Simulation summary

| formula | symmetry | method | result |
|---|---|---|---|
| cubic Cr3Fe | Pm-3n | r2SCAN | log moment slope with log volume 3.17; hydrostatic bulk modulus 99.9 GPa |
| monoclinic AuAsSe | P2_1/c | HSE06 | computed least direct gap 0.92 eV; computed band gap with spin-orbit coupling 0.40 eV; computed least direct gap with spin-orbit coupling 0.93 eV |